Simulation summary

Q: What does r²SCAN give for FeCo₅Ge₃ (P6₃/mcm)?
A: The density is 9.01 g/cm^3, the energy relative to competing phases is 145 meV atom⁻¹, the energy of cohesion is 4.43 eV/atom and the D(E_F) is 0.48 per eV per atom.